Simulation summary

When CrB-type yttrium monosilicide is calculated with LDA, the average volume per atom is 20.6 Å^3/atom.
We ran r2SCAN+D3(BJ) on B4Se4Cl3F [Amm2, orthorhombic] and found that its direction-averaged hole mass mh (harmonic mean) is 0.778 m0, its Γ-point frequency of the computational cell's topmost phonon branch is 1325 1/cm and its mixing energy relative to BSeF and BSeCl in the Amm2 structure is -2.410 meV/atom.
We ran PET-OMat-S (machine-learned potential) on Sn2Ga2Zn2Sb5As [C2, monoclinic] (remark: without LO-TO splitting) and found that its ω_max(Γ) is 204 1/cm.
We ran HSE06 on double perovskite CrSr2SbO6 [C2/m, monoclinic] and found that its average volume per atom is 12.2 Å^3/atom.
We ran PET-MAD-S 1.6+D3(BJ) (machine-learned potential) on Be4HgS5 [I-4m2, tetragonal] and found that its elastic modulus C44 is 38.65 GPa, its Voigt-Reuss-Hill Poisson ratio ν_VRH is 0.296, its isotropic aggregate VP is 5.966 km/s, its vt (polycrystal) is 3.210 km/s and its ΘD (elastic) is 422.7 K.
We ran OFR2 on D019 WIr3 [P63/mmc] (remark: doubtful: it includes the strain energy of another functional's geometry) and found that its E_f is -0.35 eV/atom.
When SnAg2Br6 [R-3, rhombohedral] (pressure: 4 GPa) is calculated with vdW-DF3-opt1, the calculated energy gap is 0.77 eV.
When Ga2Ru4Sc5Hf [I4/mmm, tetragonal] is calculated with PET-OMat-S (machine-learned potential), the E_f is -0.67 eV/atom.
When PbSrBa2Te4 [P2/m, monoclinic] is calculated with PET-MAD-S 1.6 (machine-learned potential), the average volume per atom is 39.7 Å^3/atom.
We ran r2SCAN on inverse Heusler Mn2RuSn [F-43m] (-1.5% biaxial strain in the (111) plane) and found that its net spin moment is 2.00 μB per atom.
When Sr2LuBiO6 [Fm-3m] is calculated with r2SCAN+D3(BJ), the ⟨ε∞⟩ is 4.233, the n∞ (orientational average) is 2.057 and the birefringence Δn (ne − no) is 0.000.
We ran HSE06 on Be2Si2Bi3Sb [C2] and found that its E_f is 0.21 eV/atom.